DFT results

Q: What does HSE06 give for H interstitial (H_i) near the interface, nitrided SiO₂ on 4H-SiC polar faces (interface 2: nitrided SiO₂/4H-SiC(0001̄), C face, depth into amorphous SiO₂: 0.2 Å, bonded neighbors: 1 N (charge +1), 1 C (charge -1)) (remark: one site in one model; a metastable level; includes a wider rearrangement of the stack; its rebonding leaves an atom further out short of a bond; this method missed its lab check)?
A: The (+1/0) charge transition level above the VBM of 4H-SiC is 1.79 eV, the depth of the +1/0 charge transition level below the conduction band edge of 4H-SiC is 1.35 eV, the +1/0 CTL referenced to the VBM of amorphous SiO₂ is 4.06 eV, the EC − Et (+1/0, a-SiO₂) is 3.41 eV, the (0/-1) charge transition level above the VBM of 4H-SiC is 1.50 eV and the depth of the 0/-1 charge transition level below the conduction band edge of 4H-SiC is 1.64 eV.

Q: What does HSE06 give for a Si vacancy near the interface of Al₂O₃ on the (0001) face of 4H-SiC (depth 5.9 Å in 4H-SiC from interface 1, Si-face (0001) 4H-SiC/Al₂O₃, 4-fold C-coordinated site) (remark: one site in one model; the defect moves or rebonds away from this site; this method missed its lab check)?
A: The (+2/+1) charge transition level above the VBM of 4H-SiC is 1.36 eV, the depth of the +2/+1 charge transition level below the conduction band edge of 4H-SiC is 1.77 eV, the +2/+1 CTL referenced to the VBM of amorphous Al₂O₃ is 2.86 eV, the EC − Et (+2/+1, a-Al₂O₃) is 2.58 eV, the (+1/0) charge transition level above the VBM of 4H-SiC is 2.05 eV and the depth of the +1/0 charge transition level below the conduction band edge of 4H-SiC is 1.08 eV.